First-principles data

detailed balance with unit sticking on rev-vdW-DF2 predicts that adsorbed Al(C2H5)3 on the Al/Cu-terminated (001) facet of the η2 phase of CuAl (lattice parameters a > c > b) (remark: this method missed its lab check on binding energies; some starts fell apart, so it may be short-lived) has a log10 k_des(200 °C) in s⁻¹ of 3.3, a log10 k_des(300 °C) in s⁻¹ of 5.9 and a log10 k_des(400 °C) in s⁻¹ of 7.7.

detailed balance with unit sticking on RPBE//rev-vdW-DF2 predicts that Al(CH2CHCH2)I2 on Al-terminated NiAl(100) (remark: the same calculation in rev-vdW-DF2 missed its lab check on binding energies) has a log10 k_des(200 °C) in s⁻¹ of -3.8, a log10 k_des(300 °C) in s⁻¹ of 0.2 and a log10 k_des(400 °C) in s⁻¹ of 3.1.

detailed balance with unit sticking on RPBE//rev-vdW-DF2 gives CO/Rh(100) (remark: the same calculation in rev-vdW-DF2 missed its lab check on binding energies) a log10 k_des(200 °C) in s⁻¹ of -1.3, a log10 k_des(300 °C) in s⁻¹ of 1.7 and a log10 k_des(400 °C) in s⁻¹ of 3.7.

detailed balance with unit sticking on rev-vdW-DF2 gives Ni(Me-amd)2 adsorbed on Al-terminated Ni2Al3(10-11) (Me-amd: N,N'-dimethylacetamidinate) (remark: this method missed its lab check on binding energies; some starts fell apart, so it may be short-lived) a log10 k_des(200 °C) in s⁻¹ of -35.3, a log10 k_des(300 °C) in s⁻¹ of -25.4 and a log10 k_des(400 °C) in s⁻¹ of -18.4.

detailed balance with unit sticking on RPBE//rev-vdW-DF2 gives CO on the Hf/N-terminated (100) surface of HfN (remark: the same calculation in rev-vdW-DF2 missed its lab check on binding energies) a log10 k_des(200 °C) in s⁻¹ of 7.0, a log10 k_des(300 °C) in s⁻¹ of 8.4 and a log10 k_des(400 °C) in s⁻¹ of 9.4.

detailed balance with unit sticking on rev-vdW-DF2 predicts that AlH(CH3)I adsorbed on Al/Cu-terminated θ-CuAl2(101) (remark: this method missed its lab check on binding energies) has a log10 k_des(200 °C) in s⁻¹ of 0.7, a log10 k_des(300 °C) in s⁻¹ of 3.6 and a log10 k_des(400 °C) in s⁻¹ of 5.6.

detailed balance with unit sticking on r²SCAN+rVV10//rev-vdW-DF2 gives C2H6 adsorbed on Al/Ru-terminated RuAl(110) (remark: the same calculation in rev-vdW-DF2 missed its lab check on binding energies; the slab's lower magnetic state isn't used) a log10 k_des(200 °C) in s⁻¹ of 10.2, a log10 k_des(300 °C) in s⁻¹ of 10.9 and a log10 k_des(400 °C) in s⁻¹ of 11.4.

detailed balance with unit sticking on optB88-vdW//rev-vdW-DF2 predicts that CH2CNH/Pt(111) (remark: the same calculation in rev-vdW-DF2 missed its lab check on binding energies) has a log10 k_des(200 °C) in s⁻¹ of -0.7, a log10 k_des(300 °C) in s⁻¹ of 2.7 and a log10 k_des(400 °C) in s⁻¹ of 5.0.

detailed balance with unit sticking on rev-vdW-DF2 predicts that CO2 adsorbed on the ZrAl3(110) surface, D0₂₃ structure, Al-terminated (remark: this method missed its lab check on binding energies) has a log10 k_des(200 °C) in s⁻¹ of 5.7, a log10 k_des(300 °C) in s⁻¹ of 7.5 and a log10 k_des(400 °C) in s⁻¹ of 8.8.

detailed balance with unit sticking on optB88-vdW//rev-vdW-DF2 gives the Si-terminated HfSi(210) slab with SiF2I2 adsorbed (bulk axes b < c < a) (remark: the same calculation in rev-vdW-DF2 missed its lab check on binding energies; an adsorbate has partly split) a log10 k_des(200 °C) in s⁻¹ of -4.9, a log10 k_des(300 °C) in s⁻¹ of -1.2 and a log10 k_des(400 °C) in s⁻¹ of 1.3.

detailed balance with unit sticking on optB88-vdW//rev-vdW-DF2 gives Ir(EtCp)(chd) adsorbed on Ir(100) (chd: 1,3-cyclohexadiene) (remark: the same calculation in rev-vdW-DF2 missed its lab check on binding energies; an adsorbed state has a lower form, perhaps behind a barrier) a log10 k_des(200 °C) in s⁻¹ of 0.1, a log10 k_des(300 °C) in s⁻¹ of 3.1 and a log10 k_des(400 °C) in s⁻¹ of 5.2.